* bare (100) face of TiN vs. amorphous Al2O3 with 7.2 OH per nm², initial uptake of dicarbonyl(methylcyclopentadienyl)(nitrosyl)molybdenum after the inhibitor acetic acid (100 Pa; a full layer wherever it stays), partial pressure of the precursor: 10 Pa: transition-state theory on rev-vdW-DF2//r2SCAN+rVV10 (no better than guessing on published processes) (remark: this method missed its lab check on sticking probabilities; first steps on ideal surfaces, not a film's selectivity; one patch of a glass that a learned potential made; the slab has a lower form; this approach missed its lab check on selectivity; uptake on Al2O3 is rough; uptake on TiN(100) is rough) log10 of the uptake rate on TiN(100) over that on Al2O3 at 150 °C -11.9, log10 of the uptake rate on TiN(100) over that on Al2O3 at 250 °C -9.8, log10 of the uptake rate on TiN(100) over that on Al2O3 at 350 °C -8.5